{"compound": "monoclinic ZrO2", "space_group": "P21/c", "system": "Ge on Zr's site next to La on Zr's site, charge 0, spin 1/2, about C1 symmetry, nucleus: Zr with 7 O at 2.02 to 2.37 Å, 2.13 Å from the atom with the most spin", "method": "PBEsol on HSE06 geometries", "remark": "a lower, rearranged state exists; the isotropic part lacks core polarization", "anisotropic component (A∥ − A_iso)/2 of the ⁹¹Zr hyperfine tensor [MHz]": -0.63}